Task: estimate the revPBE result for trigonal B₂AlP₂N (P3m1, trigonal).
Answer: near-Fermi-level density of states (DOS, window half-width ≈ 0.2 eV) 0.250 states/eV per atom

Q: What does r²SCAN give for trigonal Ga₂S₂Se (P3̄m1, trigonal) (0.5 GPa)?
A: The near-Fermi-level density of states (DOS, window half-width ≈ 0.2 eV) is 0.325 states/eV per atom.

Q: What does GGA-PBEsol give for monoclinic Ni₂PtIrSi₄ (Pm, monoclinic) (-2.4% (100) biaxial strain)?
A: The near-Fermi-level density of states (DOS, window half-width ≈ 0.2 eV) is 0.258 states/eV per atom, the E_strain is 15.95 meV per atom and the mean in-plane normal stress in the tension-positive convention is -7.949 GPa.

Q: What does LAK give for LaMgSi (I41md)?
A: The near-Fermi-level density of states (DOS, window half-width ≈ 0.2 eV) is 0.690 states/eV per atom.